formula  space group  case  functional  remark  result
wurtzite GaN  P63mc  Ir on Ga's site, charge -1, spin 3/2, about C3v symmetry, nucleus: Ir with 4 N at 2.11 to 2.14 Å, part of the defect and with the most spin  hybrid DFT (HSE06)  transition-metal guests' couplings missed their lab check; much of the isotropic part may be the PAW potential's error; the PAW potential made test molecules' isotropic parts too large; the orbital term is left out, and may be large; the isotropic part lacks core polarization; in a test radical the isotropic part was over 25% off the all-electron value  smallest-magnitude principal value of the ¹⁹³Ir hyperfine tensor -61.9 MHz; intermediate-magnitude principal value of the ¹⁹³Ir hyperfine tensor -65.6 MHz; largest-magnitude principal value of the ¹⁹³Ir hyperfine tensor -65.6 MHz
amorphous In-Zn oxide (In:Zn = 1:3)  -  H atom (of a hydroxyl; nearest O at 0.977 and 1.96 Å; its O has Zn at 2.03 Å (which has 5 O), In at 2.23 Å (5 O)) at two interstitial H from a split H2 (charge 0; as one H on metal and a hydroxyl; the metals nearest to either H are Zn at 1.6 Å, Zn at 1.7 Å, Zn at 2.5 Å, Zn at 2.5 Å and In at 2.7 Å)  HSE06 on r2SCAN geometries  such values missed their lab check, which had only other elements; a learned potential made the glass; includes a lasting rearrangement of the glass  NQCC C_Q for ²H 0.262 MHz; EFG tensor asymmetry 0.01
a (001) superlattice of perovskite BaTiO3 and BaSnO3  -  2 and 2 cation planes in turn, stress-free, space group Amm2, pseudocubic axes a ≤ b, single domain at 0 K and fixed strain  DFT-LDA  the same calculation in r2SCAN+rVV10 missed its lab check; its symmetry isn't settled  average total (electronic + ionic) dielectric constant 27.9; out-of-plane static relative permittivity 30.5; a-axis static dielectric constant 26.5; zero-frequency dielectric constant for E ∥ b 26.5; total (ionic + electronic) dielectric constant in the c direction 30.5
gas-phase dissociative electron attachment e⁻ + LaCl3(NHMe2) → LaCl2(NHMe2) + Cl⁻  -  -  CCSD(T)//ωB97X-D3(BJ)  not checked against measurements  thermochemical threshold at 0 K 2.11 eV
amorphous indium gallium oxide with an atomic In:Ga ratio of 1:1  -  O atom (bonded to 1 In and 2 Ga; 3.64 Å from the defect) at an O vacancy (charge +2; the missing O was bonded to 4 In; nearest metals In at 2.1 Å, In at 2.2 Å, In at 2.2 Å, In at 2.2 Å and Ga at 3.4 Å)  DFT (r2SCAN)  not checked against measurements; a learned potential made the glass; without the cell's charged background, about 0.2 eV higher per unit of positive charge; with the core hole its sign may differ  initial-state contribution to the O 1s binding energy shift from the average over O atoms in the defect-free film -0.36 eV; initial-state O 1s core-level binding energy shift relative to the same atom in the defect-free structure -0.10 eV
amorphous SiO$_{2}$ with an OH coverage of 4.1 nm⁻²  -  etch step (*O)3SiF + HF(g) → (*O)2SiF2 + *OH (HF breaking the Si-O back bond), Si site, starting bonds (Å): F 1.59, O 1.60, O 1.63, O 1.63, cell 1.45 nm²  transition-state theory on HSE06-D3(BJ)//r2SCAN+rVV10  r2SCAN+rVV10 missed its lab check on barriers; one patch of a glass that a learned potential made; one site of one small amorphous model; the reference surface relaxed to a lower form; the surface is metastable, as it has a lower form  log10 of the rate coefficient in s⁻¹ for crossing the activation barrier from the adsorbed state, 25 °C -8.3; log10 of the rate coefficient in s⁻¹ for crossing the activation barrier from the adsorbed state, 250 °C 0.6; log10 of the rate coefficient in s⁻¹ for crossing the activation barrier from the adsorbed state, 600 °C 5.4
amorphous indium zinc oxide with an atomic In:Zn ratio of 1:5  -  O atom (neighbours Zn at 1.90 Å (which has 4 O), Zn at 2.06 Å (4 O), In at 2.15 Å (3 O), In at 2.42 Å (6 O); 2.44 Å from the defect) at an O vacancy with one H 3.5 Å away (charge -1; as H on metal; the missing O was bonded to 1 In and 3 Zn; the metals nearest to the vacant site are In at 1.6 Å, Zn at 1.9 Å, Zn at 2.6 Å, Zn at 2.6 Å and Zn at 3.0 Å)  HSE06 ΔSCF on r2SCAN geometries  not checked against measurements; a learned potential made the glass; metals trap two of the electrons, and in HSE06 such forms are almost never as stable as charge +1; includes a lasting rearrangement of the glass; without the cell's charged background, about 0.2 eV higher per unit of positive charge  O 1s core-level binding energy shift relative to the O average in the defect-free film -0.76 eV
near-interfacial O_i defect in a heterostructure of HfO$_{2}$/SiO$_{2}$ on Si$_{0.75}$Ge$_{0.25}$(001) epitaxially strained to Si  -  6.6 Å into the Si0.75Ge0.25 from interface 4, the lower (001) face of Si0.75Ge0.25 against SiO2, bonded to 2 Si at charge 0, Fermi level at the VBM of Si0.75Ge0.25, against O2 molecules  HISS  one site in one model; not converged with the cell's size; not checked against measurements  formation energy, charge state 0 -3.07 eV
Ga7AlAs8  F-43m  Rh on Ga's site, an ordered alloy, on the 4a site with 4 As neighbours at a mean 2.46 Å  DFT (r2SCAN)  -  net atomic charge of Rh from Bader analysis, defect charge state +2 -0.05 e; net atomic charge of Rh from Bader analysis, defect charge state +1 -0.06 e; net atomic charge of Rh from Bader analysis, defect charge state 0 -0.12 e; net atomic charge of Rh from Bader analysis, defect charge state -1 -0.14 e; net atomic charge of Rh from Bader analysis, defect charge state -2 -0.16 e
NbSi$_{2}$ (niobium disilicide)  P6$_{2}$22  freestanding (10$\bar{1}$1) thin film (t = 1.13 nm), [1$\bar{2}$10] transport at 300 K, 29-atomic-layer slab with two Si-terminated surfaces, each cleaved 0.67 Å above the underlying Si layer  RPBE on rescaled r2SCAN geometries  not checked against measurements; partly reconstructed from the ideal cut  width-normalised Sharvin conductance G$_{Sh}$/W 2.25 G₀/nm; ballistic conductance per unit area 0.153 ×10¹⁵ S/m²; ballistic conductance per area normalized to the bulk value 0.432; (σ/τ)/(σ/τ)_bulk at equal constant τ 0.213
the aqueous cleavage of the Sn-O bond of Sn(CH3)(OH)2-OSn(OH)2CH3 (a cluster model of a tin-oxo resist) by HBr  -  3 further explicit waters, etchant at 1 mol/L, its parts already together, a path on which the metal first binds the new group  LC-ωPBE-D3(BJ)/SMD//B3LYP-D4  this method missed its lab check; includes the metal's uptake of water; the metal may hold too few waters; forms with a further bridge, which can be much lower, were left out  activation free energy from the separated reactants to the first transition state (Sn–Br bond formation) at 25 °C -31.4 kJ/mol; G(TS2) − G(separated reactants) for the Sn–O bond-breaking step at 25 °C -37.3 kJ/mol; ΔG$_{PC}$ relative to isolated reactants (T = 25 °C) -46.7 kJ/mol
association complex formed by PtH(CH$_{3}$)(CO)$_{2}$ and BH$_{3}$ in the gas phase before they exchange ligands to yield PtH$_{2}$(CO)$_{2}$ and BH$_{2}$CH$_{3}$  -  in the singlet electronic state  ωB97X-D3(BJ)  -  S − S(separated reactants) at 298 K and 1 bar -157.7 J/(mol K); bond length d_Pt–B of the additional bond between the two reacting species 2.29 angstrom; Mayer bond order for the additional inter-reactant Pt-B bond 0.26; bond length d_H–B of the additional bond between the two reacting species 1.29 angstrom; Mayer bond order for the additional inter-reactant H-B bond 0.63; net Hirshfeld charge on the first reactant moiety 0.36 e
dissociation of adsorbed SiCl$_{3}$CH$_{3}$ into adsorbed CH$_{3}$ and SiCl$_{3}$ on the Si-terminated Mo$_{5}$Si$_{3}$(110) surface  -  -  RPBE//rev-vdW-DF2  a lower path, on which other bonds change too, may exist; only an estimate, as no saddle converged  apparent activation barrier, referenced to the gas-phase reactant 2.06 eV
dissociation of adsorbed AlCl3 into adsorbed AlCl2 and Cl on the F-covered, Al-terminated Al3Ta(110) surface (15.1 F nm⁻²)  -  periodic surface cell of 1.4 square nanometres  rev-vdW-DF2  this method missed its lab check on clean surfaces' barriers; the surface itself rearranges; counts from the reactant's rearranged layer; the search may have missed a lower arrangement of the layer; may include a further rebuilding of the surface; any barrier to entering the layer is left out  apparent activation barrier, referenced to the gas-phase reactant -1.25 eV
oxygen vacancy in amorphous In–Ga–Zn–O (In:Ga:Zn = 1:2:1)  -  mean over 4 sampled sites with 2 Ga + 1 Zn around O, Fermi level at the conduction band bottom, relative to ½O$_{2}$  hybrid DFT (HSE06)  a learned potential made the glass; not checked against measurements  formation energy of the defect in the +2 charge state 4.01 eV
gaseous Si(vinyl)4  -  name: tetravinylsilane  binary-encounter-Bethe (BEB) theory on G0W0 levels//ωB97X-D3(BJ)  not checked against measurements  total cross section for ionization by electron impact at 10 eV 0.0169 Å²; total cross section for ionization by electron impact at 12 eV 1.34 Å²; total cross section for ionization by electron impact at 15 eV 4.19 Å²; total cross section for ionization by electron impact at 20 eV 9.69 Å²; total cross section for ionization by electron impact at 30 eV 17.6 Å²; total cross section for ionization by electron impact at 50 eV 23.6 Å²
chlorinated m-HfO$_{2}$($\bar{1}$11) with 2.3 singly coordinated and 6.9 bridging Cl per nm²  -  one impact of a neutral 25 eV Ar atom, polar angle 0°, aim offset 0.1 Å from the middle of the largest open gap between the top atoms, incoming line 0.14 Å from O (0.6 Å below top) and 1.89 Å from Hf (0.1 Å below top), 0 K substrate  r2SCAN molecular dynamics  the total energy wasn't well conserved; one trajectory, not a mean  maximum recoil energy of any O target atom 7.75 eV; maximum recoil energy of any Hf target atom 1.84 eV; maximum recoil energy of any Cl target atom 1.26 eV
w-aluminum nitride  -  Mg–H complex ($\mathrm{Mg_{Al}}$–$\mathrm{H_{i}}$), charge +1, spin 1/2, about Cs symmetry, nucleus: Al with 4 N at 1.89 Å, 2.9 Å from the atom with the most spin  hybrid DFT (HSE06)  rough, as it's sensitive to the k-mesh; the isotropic part lacks core polarization  a$_{iso}$(²⁷Al) 7.93 MHz; axial part b of the aluminum-27 hyperfine interaction (A∥ = A$_{iso}$ + 2b) 0.44 MHz
Zn$_{4}$SeS$_{3}$  P$\bar{4}$3m  N interstitial, atomically ordered alloy  DD-RSH-CAM  -  nearest-neighbor N-S distance (charge state +1) 1.55 angstrom; nearest-neighbor N-S distance (charge state 0) 1.65 angstrom; nearest-neighbor N-S distance (charge state -1) 1.66 angstrom; nearest-neighbor N-Zn distance (charge state -3) 1.91 angstrom
RuAl  Pm-3m  Ti-H pair (Ti on Al's site and interstitial H), CsCl type structure, 108-site supercell, 1.90 Å apart, sharing 2 host neighbours, H beside 2 Ru and 1 Al  DFT (r2SCAN)  -  relaxation volume change ΔV$_{rel}$ on pairing 0.1 Å3; maximum host-atom displacement 0.11 angstrom; Bader charge on Ti 1.47 e; shortest titanium-ruthenium distance 2.54 angstrom; off-centre shift of titanium relative to its lattice site 0.11 angstrom; Bader charge on H -0.47 e
bare Cu(111)  -  C atom (bonded to 3 H and O; one of 4 alike) of intact adsorbed Sn(OMe)4, coverage 1.14 per nm²  r2SCAN+rVV10  partly dissociated, with a bond stretched by over 18%  d$_{min}$(C–H) 1.09 angstrom; longest C–H bond length 1.10 angstrom; d_C-O 1.42 angstrom; Δz above the uppermost heavy atom of the adsorbate-free surface 4.9 angstrom
reaction SiH3CH3* → SiH2CH3* + H* on Si-terminated C54-TiSi2(111) precovered with 3.9 (Cp) per nm²  -  A = 1.82 nm²  RPBE//rev-vdW-DF2  the layer has a lower arrangement that the search missed; it binds differently on the clean surface; the clean surface's cell may differ in width; the clean surface's value is doubtful  change in transition-state energy from the clean surface, with both energies relative to the gas 1.68 eV
TaSi$_{2}$(10$\bar{1}$2) surface reaction SiH$_{3}$Cl* → SiH$_{3}$* + Cl* (Si-terminated slab, 11.8 at./nm² of preadsorbed Si)  -  A = 1.53 nm²  RPBE//rev-vdW-DF2  the reactant is unbound in this method, so this means little  E$_{a}$ from the adsorbed reactant 0.54 eV
CuI on Al/Cu-terminated η2-CuAl(001) (axis setting b < c < a)  -  -  RPBE//rev-vdW-DF2  the same calculation in rev-vdW-DF2 missed its lab check  chemisorption or physisorption energy (negative if bound) -2.58 eV; E$_{form}$ (ref. Cu(s), HI(g), H$_{2}$(g)) -1.40 eV
cubic diamond (carbon)  -  Ir on a lattice site, total magnetic moment 0 μB for q = +1 and 1 μB for q = 0  DD-r2SCAN  -  trap level E$_{t}$ − E$_{v}$ (+1/0) 3.27 eV; trap depth E$_{c}$ − E$_{t}$ (+1/0) 2.31 eV
amorphous In2O3  -  O atom (bonded to 3 In; 3.00 Å from the defect) at an O vacancy holding two H (charge 0; as two H on metals; the missing O was bonded to 4 In; nearest metals In at 2.1 Å, In at 2.2 Å, In at 2.4 Å, In at 2.9 Å and In at 3.9 Å)  DFT (r2SCAN)  not checked against measurements; a learned potential made the glass; with the core hole its sign may differ  initial-state contribution to the O 1s binding energy shift from the average over O atoms in the defect-free film -0.62 eV; initial-state O 1s core-level binding energy shift relative to the same atom in the defect-free structure 0.01 eV
a-InGaZnO (In:Ga:Zn = 1:4:1)  -  Ga atom (neighbours O at 1.79, 1.81 and 1.86 Å; H at 1.71 Å; nearest metal Zn at 3.05 Å; 1.71 Å from the defect) at an O vacancy holding one H (charge +1; as H on metal; the missing O was bonded to 1 In, 1 Ga and 1 Zn; nearest metals Ga at 1.9 Å, In at 2.1 Å, Zn at 2.2 Å, Ga at 3.5 Å and Zn at 3.6 Å)  r2SCAN ΔSCF  not checked against measurements; a learned potential made the glass; without the cell's charged background, about 0.2 eV higher per unit of positive charge  Ga 2p core-level binding energy shift relative to the Ga average in the defect-free film 0.08 eV
Ru(0001), with a quarter layer of O in hcp hollows (2×2)  -  band of the antisymmetric Ru-O stretch of O bonded to four Ru (the lower in wavenumber of 2 such; one mode per cell) at the reacting site after the step RuCp2 → Ru(C5H5)* + C5H5*, simulation cell of 1.0 nm²  DFT (PBEsol)  not checked against measurements; the product may have lower forms  infrared intensity per cell for polarization perpendicular to the surface 0.0 km/mol
surface reaction HCOOH(ads) → HCOO(ads) + H(ads) on Rh(111) precovered with 1.9 ethylcyclopentadienyl groups per nm²  -  A = 1.57 nm²  harmonic transition-state theory on optB88-vdW//rev-vdW-DF2  the same calculation in rev-vdW-DF2 missed its lab check on clean surfaces' barriers  decadic logarithm of the forward rate coefficient in s⁻¹ at 200 °C 13.0; decadic logarithm of the forward rate coefficient in s⁻¹ at 300 °C 13.0; decadic logarithm of the forward rate coefficient in s⁻¹ at 400 °C 13.1; 300 °C reverse rate constant per site at unit coverages, log10(k/s⁻¹) 6.4
amorphous In-Ga-Zn oxide (In:Ga:Zn = 1:1:2)  -  O atom (bonded to 1 Ga and 2 Zn; to 1 In, 1 Ga and 2 Zn without the defect; 2.68 Å from the defect) at an O vacancy holding one H (charge +1; as H on metal; the missing O was bonded to 1 In and 2 Zn; nearest metals Zn at 1.9 Å, Zn at 1.9 Å, In at 2.8 Å, Ga at 3.2 Å and Ga at 3.4 Å)  HSE06 on r2SCAN geometries  such values missed their lab check; a learned potential made the glass  nuclear quadrupole coupling constant C_Q of ¹⁷O 3.81 MHz
P2O5-SiO2 glass with an atomic ratio Si:P of 8:1 (model composition Si$_{32}$P$_{4}$O$_{74}$)  -  reaction P-O + H2S → P-SH + H-O of one molecule with one P-O bond, precursor state, intact molecule beside a representative 1.58 Å bond in a 132° P–O–P bridge, target P bound to 4 O, departing O to 2 P  r2SCAN+rVV10  the glass is a bond-switching model  net Bader charge of the phosphorus atom under attack 3.77 e; Bader charge on the leaving O atom -1.55 e; partial charge (Bader) on the molecule's S 0.08 e; Bader charge of the transferred hydrogen -0.04 e
a shorted capacitor of polar (Pca21) Hf0.5Zr0.5O2 (001) between Mo(110) electrodes  -  8 cation planes thick, ordered alloy, bcc Mo strained to fit the film, abrupt single-domain model, polarization counted from cubic fluorite, with V in place of all the outermost cations and 1/2 O added for each outermost cation at its top interface, polarized away from the top interface, planes counted from the interface that the polarization points away from  r2SCAN+rVV10  not checked against measurements  mean Bader charge per cation in cation plane 7 2.66 e; mean Bader charge per cation in cation plane 8 2.29 e